Crystal  Symmetry  Theory  E_form [eV atom⁻¹]
SnTa2MoSe3S3  P63, No. 173  r2SCAN  -0.92
Pr2ZnNiO6  P21/c, No. 14  r2SCAN  -2.48
Cu2Hg3Ga2S2Cl6  P-1, No. 2  HSEsol  -0.78
Ba4PdAs2  R-3m, No. 166  r2SCAN+rVV10  -0.98
Ge2TeSe  R3m  r2SCANh  -0.07
Ag3Au3Ge10P12  C2, No. 5  r2SCAN+rVV10  -0.06
Ni3GaGe2  P6/mmm  PBEsol  -0.38
NaCd2InS4  I-42m  r2SCAN  -0.93
BeAlSiO3N  P63/m  r2SCAN  -2.64
half-Heusler MgCuSb  F-43m  r2SCAN+rVV10  -0.33
ScZr2C3  P-3m1, No. 164  r2SCAN  -0.78
CuNi8F24  Pmmm, No. 47  r2SCAN  -1.96
CaNiBN  P4/nmm, No. 129  r2SCAN  -0.98
TiOs3B8  P63/mmc, No. 194  r2SCAN  -0.38
Cd4SeS3  P-43m, No. 215  r2SCAN+rVV10  -0.77
HgCdAs2P2  C2221, No. 20  r2SCAN+rVV10  -0.05